Calculated properties

Formula & Space group & Case & Functional & Remark & Highest saddle-point energy along the Fe diffusion path relative to bulk Fe [eV] \\
\hline
hexagonal Ti & #194 & Fe$_{i}$ diffusion & DFT (r2SCAN) & not checked against measurements & 1.79 \\